First-principles data

* trigonal SiGe3 (P3m1): revPBE+D3(BJ) average volume per atom 22 Å³/atom
* hexagonal CaZn5 (P6/mmm): PBE+D3(BJ) near-Fermi-level density of states (DOS, window half-width ≈ 0.2 eV) 0.344 states/eV per atom
* NiO (Fm-3m), +1% biaxial strain in the (001) plane: PBEsol (remark: not the ground state) theoretical density 7.078 g/cm^3, average distance from each atom to its closest neighbor 2.033 Å, d_min(Ni–first shell) 2.033 Å, d_max from Ni to its first coordination shell 2.076 Å, (001) out-of-plane strain -1.063 %; vs experiment: unstrained NiO (Fm-3m): density 6.67 g/cm³ (slightly nickel-deficient)
* monoclinic indium monotelluride (C2/m): r2SCAN (remark: doubtful: it includes the strain energy of another functional's geometry) formation energy -0.4 eV/atom; vs experiment: InTe (I4/mcm): formation enthalpy -17.2 kcal/mol (298 K)
* tetragonal Pt2Sb (P4/nmm): PBE a 3.997 Å, c-axis length 7.000 Å, theoretical density 15.20 g/cm^3, average distance from each atom to its closest neighbor 2.759 Å
* rhombohedral HfSn3S8 (R-3m): PBE theoretical density 4.494 g/cm^3, average distance from each atom to its closest neighbor 2.588 Å, a 7.471 Å, c-axis length 18.14 Å, average Hf-site bond length (6 nearest neighbors) 2.582 Å
* WC-type niobium nitride, -1.6% biaxial strain in the (0001) plane: PBE (remark: without LO-TO splitting) highest phonon wavenumber at q = 0 (without LO–TO splitting) 537 cm⁻¹
* tetragonal La2RuAlO6 (P4/mmm), at 12 GPa: revTPSS near-Fermi-level density of states (DOS, window half-width ≈ 0.2 eV) 0.340 states/eV per atom
* rhombohedral Mn2Ni4AuSi (R-3m): optB88-vdW (remark: doubtful: it includes the strain energy of another functional's geometry) formation energy -0.2 eV/atom
* HfTiC (R3m), +0.5% biaxial strain in the (10-10) plane: PBEsol near-Fermi-level density of states (DOS, window half-width ≈ 0.2 eV) 0.586 states/eV per atom, Fermi velocity averaged over the Fermi surface 3.212 10⁵ m/s, strain energy Es 0.459 meV atom⁻¹, mean biaxial stress (tension positive) 1.449 GPa
* tetragonal Cu2NF (P-4m2), +1.2% uniaxial strain along [110]: PBE a 2.945 Å, c-axis length 5.597 Å, theoretical density 5.478 g/cm^3, average distance from each atom to its closest neighbor 1.962 Å, d_min(N–first shell) 1.885 Å, d_max from N to its first coordination shell 1.885 Å
* monoclinic yttrium niobate (P21): PBEsol a 5.159 Å, lattice constant b 5.177 Å, c-axis length 5.333 Å, theoretical density 5.788 g/cm^3, average distance from each atom to its closest neighbor 2.016 Å, angle between the a and c axes of the conventional cell 98.01 °; vs experiment: YNbO4 (C2/c): density 5.52 g/cm³
* monoclinic YInBN3 (C2/m): PBE near-Fermi-level density of states (DOS, window half-width ≈ 0.4 eV) 0.052 states/eV per atom
* rhombohedral In2CTe (R3m), +0.5% biaxial strain in the (0001) plane: PET-MAD-S 1.6 (machine-learned potential) average volume per atom 25 Å³/atom
* AuFeOS (R3m), -1.2% biaxial strain in the (0001) plane: rev-vdW-DF2 a 2.830 Å, c-axis length 25.18 Å, theoretical density 8.581 g/cm^3, average distance from each atom to its closest neighbor 2.225 Å, d_min(Fe–first shell) 1.916 Å, d_max from Fe to its first coordination shell 1.916 Å
* IrCo3GeSi3 (R3), at 5 GPa: PET-OMat-S (machine-learned potential) min. optical phonon freq. at Γ (imag. as negative) 119.5 cm⁻¹